DFT results

InGaZnO<sub>4</sub> (amorphous), O atom (bonded to 3 In at 2.07 to 2.17 Å), pristine, quenched model 8 / r2SCAN meta-GGA (remark: such values missed their lab check; a learned potential made the glass) / ¹⁷O quadrupolar coupling constant C_Q: 3.07 MHz / electric-field-gradient (EFG) asymmetry η: 0.56
In-Ga-O in the amorphous phase (In:Ga at. ratio 3:1), O atom (bonded to 3 In and 1 Ga; 3.23 Å from the defect) at interstitial H (charge -1; as a hydroxyl; nearest metals In at 2.6 Å, In at 2.6 Å, In at 2.7 Å, Ga at 2.8 Å and Ga at 2.9 Å) / r2SCAN meta-GGA (remark: such values missed their lab check; a learned potential made the glass; it may ionize in a larger cell; metals trap two of the electrons, and in HSE06 such forms are almost never as stable as charge +1) / ¹⁷O quadrupolar coupling constant C_Q: 3.74 MHz / electric-field-gradient (EFG) asymmetry η: 0.74
In-Zn-O in the amorphous phase (In:Zn at. ratio 1:1), O atom (bonded to 3 In and 1 Zn; 2.51 Å from the defect) at interstitial H (charge -1; as H on metal; nearest metals Zn at 1.7 Å, In at 1.8 Å, Zn at 2.7 Å, Zn at 2.8 Å and Zn at 2.8 Å) / HSE06 on r2SCAN geometries (remark: such values missed their lab check; a learned potential made the glass; usually not the lowest form at this charge) / ¹⁷O quadrupolar coupling constant C_Q: -1.66 MHz
amorphous 2:3:1 indium-gallium-zinc oxide, O atom (bonded to 1 In and 2 Ga; 3.75 Å from the defect) at interstitial H (charge -1; as H on metal; nearest metals Zn at 1.6 Å, Ga at 1.9 Å, Zn at 2.3 Å, Ga at 2.8 Å and Ga at 3.0 Å) / LAK on r2SCAN geometries (remark: such values missed their lab check; a learned potential made the glass; usually not the lowest form at this charge) / ¹⁷O quadrupolar coupling constant C_Q: 5.86 MHz
amorphous In-Zn oxide (In:Zn = 1:5), O atom (bonded to 4 Zn at 1.92 to 2.03 Å), defect-free, quenched sample 2 / r2SCAN meta-GGA (remark: such values missed their lab check; a learned potential made the glass) / ¹⁷O quadrupolar coupling constant C_Q: -2.27 MHz / electric-field-gradient (EFG) asymmetry η: 0.57
amorphous 1:3:2 indium-gallium-zinc oxide, O atom (bonded to 2 Ga and 2 Zn; 3.57 Å from the defect) at an O vacancy (charge +2; the missing O was bonded to 2 In and 1 Ga; nearest metals Ga at 2.0 Å, Ga at 2.4 Å, In at 2.4 Å, In at 3.0 Å and Ga at 3.0 Å) / r2SCAN meta-GGA (remark: such values missed their lab check; a learned potential made the glass; includes a lasting rearrangement of the glass) / ¹⁷O quadrupolar coupling constant C_Q: 2.01 MHz / electric-field-gradient (EFG) asymmetry η: 0.56
amorphous 2:1:1 indium-gallium-zinc oxide, O atom (bonded to 2 In and 2 Zn; 3.53 Å from the defect) at an O vacancy (charge +2; the missing O was bonded to 2 In and 2 Zn; nearest metals Zn at 2.2 Å, Zn at 2.4 Å, In at 2.5 Å, In at 2.7 Å and Ga at 2.9 Å) / LAK on r2SCAN geometries (remark: such values missed their lab check; a learned potential made the glass; includes a lasting rearrangement of the glass) / ¹⁷O quadrupolar coupling constant C_Q: -2.20 MHz
In-Zn-O in the amorphous phase (In:Zn at. ratio 1:3), O atom (bonded to 1 In and 3 Zn; 3.99 Å from the defect) at an O vacancy holding one H (charge -1; as H on metal; the missing O was bonded to 3 In and 1 Zn; nearest metals In at 1.7 Å, Zn at 2.0 Å, Zn at 2.2 Å, Zn at 2.7 Å and Zn at 3.0 Å) / r2SCAN meta-GGA (remark: such values missed their lab check; a learned potential made the glass; it may ionize in a larger cell; metals trap two of the electrons, and in HSE06 such forms are almost never as stable as charge +1; the sign means little, as η is near 1) / ¹⁷O quadrupolar coupling constant C_Q: -1.26 MHz / electric-field-gradient (EFG) asymmetry η: 0.98
amorphous In-Ga-Zn oxide (In:Ga:Zn = 10:1:1), O atom (bonded to 3 In; 3.57 Å from the defect) at an O vacancy (charge 0; the missing O was bonded to 2 In and 1 Ga; nearest metals Ga at 1.8 Å, In at 2.1 Å, In at 2.6 Å, In at 3.1 Å and In at 3.2 Å) / LAK on r2SCAN geometries (remark: such values missed their lab check; a learned potential made the glass; it may ionize in a larger cell) / ¹⁷O quadrupolar coupling constant C_Q: 4.36 MHz
amorphous 1:3:6 indium-gallium-zinc oxide, O atom (bonded to 1 In, 1 Ga and 2 Zn; 3.67 Å from the defect) at an O vacancy (charge +2; the missing O was bonded to 2 Ga and 1 Zn; nearest metals Ga at 1.8 Å, Zn at 2.0 Å, Ga at 2.7 Å, Zn at 3.0 Å and Zn at 3.5 Å) / r2SCAN meta-GGA (remark: such values missed their lab check; a learned potential made the glass; includes a lasting rearrangement of the glass) / ¹⁷O quadrupolar coupling constant C_Q: 2.19 MHz / electric-field-gradient (EFG) asymmetry η: 0.55
amorphous In-Ga-Zn oxide (In:Ga:Zn = 2:1:2), O atom (bonded to 1 In, 1 Ga and 1 Zn; 3.31 Å from the defect) at an O vacancy holding one H (charge +1; as H on metal; the missing O was bonded to 1 In, 1 Ga and 2 Zn; nearest metals Zn at 2.0 Å, Zn at 2.0 Å, Ga at 2.2 Å, In at 2.9 Å and Zn at 3.1 Å) / LAK on r2SCAN geometries (remark: such values missed their lab check; a learned potential made the glass; includes a lasting rearrangement of the glass; the sign means little, as η is near 1) / ¹⁷O quadrupolar coupling constant C_Q: 4.02 MHz
amorphous 5:1:6 indium-gallium-zinc oxide, O atom (of a hydroxyl; neighbours Zn at 1.94 Å (which has 4 O), Zn at 2.22 Å (5 O), In at 2.26 Å (6 O); H at 0.991 Å; 0.99 Å from the defect) at interstitial H (charge +1; as a hydroxyl; nearest metals Zn at 2.2 Å, Zn at 2.3 Å, Zn at 2.4 Å, In at 2.8 Å and In at 2.9 Å) / HSE06 on r2SCAN geometries (remark: such values missed their lab check; a learned potential made the glass; the sign means little, as η is near 1) / ¹⁷O quadrupolar coupling constant C_Q: 4.49 MHz / electric-field-gradient (EFG) asymmetry η: 0.94
amorphous In-Ga-Zn oxide (In:Ga:Zn = 2:2:1), O atom (bonded to 3 Ga at 1.82 to 1.91 Å), defect-free, quenched sample 2 / LAK on r2SCAN geometries (remark: such values missed their lab check; a learned potential made the glass) / ¹⁷O quadrupolar coupling constant C_Q: 5.47 MHz
amorphous In-Ga-Zn oxide (In:Ga:Zn = 1:2:1), O atom (bonded to 2 Ga; to 3 Ga and 1 Zn without the defect; 3.93 Å from the defect) at an O vacancy (charge +2; the missing O was bonded to 3 Ga; nearest metals Ga at 2.0 Å, Ga at 2.1 Å, Ga at 2.2 Å, Zn at 2.7 Å and Zn at 3.1 Å) / r2SCAN meta-GGA (remark: such values missed their lab check; a learned potential made the glass) / ¹⁷O quadrupolar coupling constant C_Q: -4.19 MHz / electric-field-gradient (EFG) asymmetry η: 0.80
In-Ga-O in the amorphous phase (In:Ga at. ratio 1:2), O atom (bonded to 2 In and 2 Ga; 2.22 Å from the defect) at an O vacancy (charge +2; the missing O was bonded to 2 In and 1 Ga; nearest metals Ga at 2.1 Å, In at 2.4 Å, In at 2.7 Å, Ga at 3.0 Å and Ga at 3.4 Å) / r2SCAN meta-GGA (remark: such values missed their lab check; a learned potential made the glass) / ¹⁷O quadrupolar coupling constant C_Q: 2.10 MHz / electric-field-gradient (EFG) asymmetry η: 0.84
Ga<sub>2</sub>O<sub>3</sub> (amorphous), O atom (bonded to 3 Ga; 3.76 Å from the defect) at interstitial H (charge -1; as a hydroxyl; nearest metals Ga at 2.5 Å, Ga at 2.5 Å, Ga at 2.8 Å, Ga at 3.0 Å and Ga at 3.0 Å) / HSE06 on r2SCAN geometries (remark: such values missed their lab check; a learned potential made the glass; metals trap two of the electrons, and in HSE06 such forms are almost never as stable as charge +1; includes a lasting rearrangement of the glass) / ¹⁷O quadrupolar coupling constant C_Q: 3.14 MHz